DFT results

According to WC, a (110) slab of Ni1 Ta1 Ti2 [P4/mmm] (8.4 Å thin film) (remark: doubtful: it includes the strain energy of another functional's geometry) has a surface energy of 2.2 J/m².

At the MACE-MPA-0 (machine-learned potential) level, the (11-20) surface of Mn2AuC [R-3m] (4.3 Å film) shows a surface energy of 1.9 J/m².

At the DFT-HSE06 level, a (110) slab of Ni2 Si4 Zr3 [C2/m] (10.8 Å thin film) (remark: doubtful: it includes the strain energy of another functional's geometry) shows a surface energy of 2.0 J/m².

According to EAM (force field), the (100) surface of Zr4Cu3 [I4/mmm] (8.0 Å film) has a surface energy of 1.4 J/m².

According to r2SCAN+D3(BJ)-ATM+SOC, a (110) slab of Ag9 Cu1 [P4/m] (13.5 Å thin film) (remark: doubtful: it includes the strain energy of another functional's geometry) has a surface energy of 1.4 J/m².

At the r2SCAN-L level, a (11-20) slab of Au1 Ga3 Sc2 [P3m1] (10.8 Å thin film) (remark: doubtful: it includes the strain energy of another functional's geometry) shows a surface energy of 1.3 J/m².

At the DFT-PBEsol level, a (110) slab of Ba2 In1 Zn1 [Fm-3m] (5.8 Å thin film) shows a surface energy of 0.5 J/m².

According to PET-OMat-S (machine-learned potential), a (001) slab of Cr4 S8 Sn1 [F-43m] (10.0 Å thin film) has a surface energy of 0.2 J/m².

According to DFT-r2SCAN, a (010) slab of Ag5 Cu1 [Cm] (7.1 Å thin film) has a surface energy of 1.1 J/m².

At the DFT-PBEsol level, a (110) slab of Au1 Ga2 La1 Pt1 [P4/nmm] (6.6 Å thin film) shows a surface energy of 1.3 J/m².

At the DFT (LDA) level, the (100) surface of SrSeO3 [Pnma] (6.2 Å film) (remark: doubtful: it includes the strain energy of another functional's geometry) shows a surface energy of 0.4 J/m².

According to BEEF-vdW, a (001) slab of Ga2 Ir1 Sc1 [P2₁/m] (9.6 Å thin film) (remark: doubtful: it includes the strain energy of another functional's geometry) has a surface energy of 1.2 J/m².

According to DFT (LDA), a (11-20) slab of Be1 Se1 Te2 Zn2 [P3m1] (6.1 Å thin film) (remark: doubtful: it includes the strain energy of another functional's geometry) has a surface energy of 0.6 J/m².

According to DFT (LDA), a (0001) slab of Rh2 Sc3 [P-3m1] (16.6 Å thin film) (remark: doubtful: it includes the strain energy of another functional's geometry) has a surface energy of 1.2 J/m².

According to DFT-r2SCAN, a (11-20) slab of Cd3 S1 Te2 [P3m1] (4.4 Å thin film) has a surface energy of 0.2 J/m².

According to DFT-r2SCAN, a (110) slab of L21 ScNi₂Al (6.3 Å thin film) has a surface energy of 1.6 J/m².

At the DFT (LDA) level, a (001) slab of La4 Se5 Y1 [I4/m] (6.0 Å thin film) (remark: doubtful: it includes the strain energy of another functional's geometry) shows a surface energy of 0.6 J/m².

According to MEAM (force field), a (11-20) slab of Ni3 Pt1 [R-3m] (5.2 Å thin film) has a surface energy of 2.0 J/m².

At the DFT-r2SCAN level, a (100) slab of Ge3 La1 Ru1 [I4mm] (4.4 Å thin film) shows a surface energy of 1.2 J/m².

At the DFT-PBEsol level, a (100) slab of Al1 N2 Y1 [Pna2₁] (11.9 Å thin film) shows a surface energy of 1.5 J/m².

According to DFT-PBEsol, a (110) slab of Mo4 W3 [C2/m] (4.3 Å thin film) has a surface energy of 3.4 J/m².

At the DFT-PBEsol level, the (110) surface of Ti2RhS4 [C2/m] (9.7 Å film) shows a surface energy of 0.9 J/m².

According to DFT-HSE06, a (100) slab of Ni1 Sc1 Sn1 [Pnma] (9.9 Å thin film) (remark: doubtful: it includes the strain energy of another functional's geometry) has a surface energy of 1.7 J/m².

According to r2SCAN+D3(BJ), a (100) slab of Ir1 Mo3 Pt2 [P2/m] (14.6 Å thin film) has a surface energy of 3.1 J/m².

According to HISS, a (001) slab of P1 S4 Sc5 [Immm] (9.1 Å thin film) (remark: doubtful: it includes the strain energy of another functional's geometry) has a surface energy of 1.2 J/m².

At the DFT-PBEsol level, a (110) slab of Al1 Co2 Mo1 [Fm-3m] (6.2 Å thin film) shows a surface energy of 2.3 J/m².

At the optPBE-vdW level, a (101) slab of Cl4 Cs2 I2 Te1 [I4/mmm] (12.5 Å thin film) (remark: doubtful: it includes the strain energy of another functional's geometry) shows a surface energy of 0.2 J/m².

At the DFT-HSE06 level, a (110) slab of Co1 Ga4 Sc5 [P4/mmm] (9.1 Å thin film) (remark: doubtful: it includes the strain energy of another functional's geometry) shows a surface energy of 1.3 J/m².

According to DFT-PBEsol, a (110) slab of Ru1 Ta1 Ti1 W1 [P4mm] (17.7 Å thin film) has a surface energy of 3.0 J/m².

According to DFT (LDA), a (010) slab of Si4 Ti2 V3 [P2₁/c] (12.8 Å thin film) (remark: doubtful: it includes the strain energy of another functional's geometry) has a surface energy of 2.9 J/m².

At the DFT-PBEsol level, a (100) slab of silver(II) sulfate [I-4] (11.7 Å thin film) shows a surface energy of 0.1 J/m².

According to r2SCAN+SOC, a (110) slab of Ge1 Pd1 Y2 [Amm2] (11.5 Å thin film) (remark: doubtful: it includes the strain energy of another functional's geometry) has a surface energy of 1.1 J/m².